Q: What does PBE0-D3(BJ)/SMD//B3LYP-D4 with 12 explicit outer waters give for the aqueous-phase reaction Ge(H2PO4)2(OH)2(H2O) + H2O → Ge(H2PO4)2(OH)3(H2O)⁻ + H⁺ (ligand, in any protonation state: phosphate) (remark: the same calculation in ωB97M-V/SMD missed its lab check; the method's mean absolute error on like measurements is 2.2 log units; a species may have a lower form)?
A: The −log K_a at 25 °C is 1.6.

Q: What does r²SCAN give for Zn impurity in zirconium (space group No. 194) (remark: this method missed its lab check on differences between solutes)?
A: The equilibrium E_a for diffusion via vacancies, from the ground-state site is 3.15 eV.

Task: estimate the TASK result for a vacant O site near the interface of the ZrO2/SiO2 stack on the (001) face of Si (2.8 Å into amorphous ZrO2 from interface 3 (the second SiO2/ZrO2 interface), site bonded to 4 Zr) (remark: one site in one model; shallow levels aren't counted; the defect moves or rebonds away from this site; a lower structure may be missing).
Answer: equilibrium trap charge state with E_F at E_v of Si 2 e and equilibrium charge state at E_F = E_C in Si 0.00 e

Q: What does r²SCAN give for a Zn atom (bonded to 4 O; to 5 O without the defect; 3.58 Å from the defect) at interstitial H (charge +1; as a hydroxyl; nearest metals Zn at 2.4 Å, Ga at 2.4 Å, In at 2.4 Å, Zn at 2.6 Å and In at 2.7 Å) in amorphous multicomponent oxide with In, Ga and Zn cations in a mole ratio of 2:1:3 (remark: such values missed their lab check; a learned potential made the glass; includes a lasting rearrangement of the glass)?
A: The ⁶⁷Zn quadrupole coupling C_Q (eQV_zz/h) is 25.5 MHz and the electric-field-gradient (EFG) asymmetry η is 0.53.

Task: estimate the r²SCAN result for a Zn atom (bonded to 3 O; to 4 O without the defect; 2.88 Å from the defect) at an O vacancy holding one H (charge -1; as H on metal; the missing O was bonded to 1 Ga and 3 Zn; nearest metals Zn at 1.5 Å, Ga at 1.7 Å, Zn at 2.0 Å, Zn at 2.3 Å and Ga at 3.4 Å) in amorphous In-Ga-Zn oxide (In:Ga:Zn = 1:3:6) (remark: not checked against measurements; a learned potential made the glass; metals trap two of the electrons, and in HSE06 such forms are almost never as stable as charge +1; without the cell's charged background, about 0.2 eV higher per unit of positive charge; with the core hole its sign may differ).
Answer: Zn 1s binding energy shift without final-state effects, relative to the Zn average in the defect-free film 0.71 eV and initial-state ΔBE(Zn 1s) vs. the same atom without the defect 0.34 eV

Q: What does PBEsol on r2SCAN geometries give for substitutional Re on the Zr site in amorphous Ni50Zr50 (arithmetic mean over sites) (remark: not checked against measurements; a learned potential made the glass; only 2 sites gave a value)?
A: The ΔE_sub, reference: bulk Re, bulk Zr is 0.63 eV.

Q: What does rev-vdW-DF2 give for the transition state for diffusion of N into the Nb(110) surface (1.6 N atoms/nm², between its most stable site on the surface and that up to 2.15 Å deep)?
A: The frequency ν of the softer of the two N vibrations perpendicular to the diffusion path, host held fixed is 415 cm⁻¹ and the larger of the two nitrogen normal-mode frequencies transverse to the reaction path with the host immobilized is 639 cm⁻¹.

Task: estimate the r2SCAN+rVV10 result for a lone Mo adatom on the Ga-alloyed Al(111) surface, with Ga in 25% of top-layer sites (remark: functionals disagree on its spin; the added element's arrangement is assumed).
Answer: nearest-neighbour distance to Al at the saddle point for the most facile hop 2.58 Å, saddle-point height over the outermost atom of the clean surface, lowest-energy hopping path 1.92 Å and absolute Hirshfeld spin moment of the adatom at the saddle point of the easiest hop 3.42 μ_B

Task: estimate the HSE result for rhodium incorporated on the silicon sublattice (Rh_Si) in beta-trisilicon tetranitride (charge -2, spin 3/2, about Cs symmetry, nucleus: Si with 4 N at 1.64 to 1.76 Å, 3.08 Å from the atom with the most spin, mean of 2 alike) (remark: the isotropic part lacks core polarization).
Answer: smallest-magnitude principal value of the ²⁹Si hyperfine tensor -3.28 MHz, intermediate-magnitude principal value of the ²⁹Si hyperfine tensor -4.19 MHz and largest-magnitude principal component of A(²⁹Si) -5.04 MHz

Q: What does CCSD(T)//ωB97X-D3(BJ) give for the gas-phase dissociation V(OMe)3 → V(OMe)2 + OCH3 (remark: not checked against measurements)?
A: The BDE at 0 K is 3.55 eV.

Q: What does PBEsol on HSE06 geometries give for a substitutional zinc dopant adjacent to chromium at an interstitial site (Zn_Si–Cr_i) in diamond cubic elemental silicon (space group No. 227) (charge 0, spin 2, about Cs symmetry, nucleus: Si with 3 Si at 2.34 to 2.38 Å, 1 Zn at 2.43 Å and 1 Cr at 2.70 Å, 2.7 Å from the atom with the most spin)?
A: The spin-up minus spin-down electron count in the atom's Voronoi cell is 0.072 electrons.

Q: What does RPBE ΔSCF on r2SCAN+rVV10 geometries give for a surface Ti atom (bonded to 5 N and H, and to Si of the adsorbate; 0.1 Å below the adsorbate-free surface's top heavy atom) beside the adsorbed product of the step SiH3(NiPr2) → SiH3* + NiPr2* on bare TiN(100) (coverage 0.86 per nm²) (remark: its lab check passed, but had no case like this; the product may have lower forms)?
A: The ΔBE(Ti 2p3/2) vs. the substrate peak is 0.10 eV.

Q: What does TASK on r2SCAN+rVV10 geometries give for 2H-MoTe2 (P63/mmc) with Br on 6.25% of the Te sites (1.6×10²¹ cm⁻³) (bulk layered crystal, periodic array of neutral dopants, at the undoped r2SCAN+rVV10 lattice, site symmetry m, no spin-orbit coupling) (remark: not checked against measurements; another form is close in energy, and other methods may prefer it; the conduction band edge is ill-defined)?
A: The shift due to doping of the lowest-lying minority-spin state of the split conduction band minimum (CBM) is -0.085 eV, the spectral weight w of the lowest-lying sublevel of the minority-spin conduction-band edge is 16 %, the ΔE on doping, 2nd-lowest split CBM level (minority spin) is 0.087 eV, the spectral weight of the next-to-lowest minority-spin level formed by the splitting of the bottom of the conduction band is 65 %, the doping-induced shift of the third-lowest level into which the conduction band edge splits, minority spin is 0.300 eV and the share of spectral weight in the third-lowest sublevel of the split CBM, minority spin is 7 %.

Task: estimate the r²SCAN result for Mg in the symmetric tilt Σ3(111)/[1-10] GB of fcc Rh (most stable solute configuration, Γ = 1/0.75 atoms/nm²).
Answer: smallest Mg-Rh spacing around the Mg solute 2.69 Å, QTAIM charge of the Mg solute 1.62 e and Voronoi volume V_V of solute Mg 13.9 Å^3

Task: estimate the r2SCAN on r2SCAN+rVV10 geometries result for reacted Pt(MeCp)Me3 (split into C8H13Pt (on Ga and N) and CH3 (on Ga)) on bare GaN(10-10) surface (coverage = 1.01/nm2) (remark: other products may be lower).
Answer: adsorption-induced vacuum level shift ΔE_vac (relative to the surface without adsorbate) -1.01 eV

Task: estimate the r2SCAN+rVV10 result for the reaction OH(surface) + 1/2 Cl2(g) → Cl(surface) + 1/2 O2(g) + 1/2 H2(g) on hydroxylated m-ZrO2 (001) surface, bridging OH density 7.5 nm⁻², following replacement of 7.5 OH nm⁻² by Cl (1.07 nm² slab cell) (remark: not checked against measurements).
Answer: mean energy change of the reaction on going from zero to this coverage 1.58 eV